Computed values

formula; space group; system; functional; remark; result
atomic Cl adsorbate on the Si-terminated TiSi(210) slab (bulk lattice parameters b < c < a); -; -; RPBE//rev-vdW-DF2; the same calculation in rev-vdW-DF2 missed its lab check; "Ead (negative = bound) -3.31 eV; formation energy relative to HCl(g) and H2(g) -1.11 eV"
TaSi2; P6222; migration of the Na interstitial; r²SCAN; -; "magnetic moment of the sodium atom in the minimum-energy configuration 0.0 μ_B; defect-induced volume change upon relaxation, lowest-energy state 23.9 Å³; d_min(Na-Si) in the lowest-energy configuration 2.31 Å; d_min(Na-Ta) in the lowest-energy configuration 2.54 Å"
8-layer stack of H-MoTe2 in AbA BcB CaC AbA BcB CaC AbA BcB stacking; -; sites lettered from the bottom, anions in capitals; r2SCAN+rVV10; not checked against measurements; "electrostatic potential offset of layer 5 relative to layer 4 (averaged over each layer's atoms, layers labelled from the bottom) -52.9 mV; areal density of electrons transferred upward from layer 4 to layer 5 1.57 ×10¹² cm⁻²; electrostatic potential offset of layer 6 relative to layer 5 (averaged over each layer's atoms, layers labelled from the bottom) -53.0 mV; areal density of electrons transferred upward from layer 5 to layer 6 1.57 ×10¹² cm⁻²; electrostatic potential offset of layer 7 relative to layer 6 (averaged over each layer's atoms, layers labelled from the bottom) -52.7 mV; areal density of electrons transferred upward from layer 6 to layer 7 1.56 ×10¹² cm⁻²"
zinc-blende SiGe; F-43m; Fe interstitial, an ordered alloy, net spin 3 μB at charge +1 and 2 μB at charge 0; HISS; "from an extrapolated curve; such barriers missed their lab check, and real ones can be far lower"; ΔEb for hole capture, q = 0 (classical, from potential energy curves along the configuration coordinate) 1.75 eV
adsorbate-free CoSi2(111) cut to expose an intact Si-Co-Si sandwich layer; -; "N atom (in H7NSi3; bonded to 3 Si, and to Si of the surface) of reacted trisilylamine (split into H7NSi3 (on Co and Si), H (on Co) and H (on Co and Si)), coverage 0.91 per nm²"; r2SCAN+rVV10; other products may be lower; "d_min(N–Si) 1.78 Å; maximum N–Si bond length 1.86 Å; bond length between adsorbate N and surface Si 1.89 Å; height relative to the topmost heavy atom of the surface before adsorption 1.9 Å"
niobium–cesium neutral-atom pair in isolation; -; lowest electronic state found, the interaction energy over the bare nuclei's repulsion; scalar-relativistic r2SCAN; not checked against measurements; "φ(r = 0.8 Å) 0.0159; φ(r = 0.9 Å) 0.0115; φ(r = 1 Å) 0.00853; φ(r = 1.1 Å) 0.00634; φ(r = 1.2 Å) 0.00471; φ(r = 1.3 Å) 0.00350"
slab of Si(110) whose top-layer atoms are each capped with one H; -; etch step (*Si)(*SiH)2Si(OH) + H2O(g) → (*SiH)2Si(OH)2 + *SiH (H2O breaking the Si-Si back bond), 1.25 nm² cell; r2SCAN+rVV10; this method missed its lab check on barriers; "reaction barrier measured from the adsorbed initial state 1.47 eV; ΔE‡ measured from the separated reactants 1.07 eV; Ea,rev 1.61 eV"
the reaction AlBrI* → AlBr* + I* on Al-terminated γ-TiAl(110); -; -; RPBE//rev-vdW-DF2; this method puts whole depositions too far uphill; energy of reaction with all species adsorbed separately 0.13 eV